Simulation summary

Calculations on Ti3SiO8 (P-4m2) with DFT-LDA yield an energy of mixing from SiO2 and TiO2 in the I-42d structure of 6.991 meV/atom.